Calculated properties

With r2SCAN, from the Fermi surface, we obtain for W₅Si₃N (space group P6₃/mcm, hexagonal) a mean plasma frequency of 3.65 eV.

Calculations on sodium barium niobium oxide (NaBaNb₂O₆) (space group P4/mmm, tetragonal) with r2SCAN, from the Fermi surface yield a mean plasma frequency of 3.73 eV.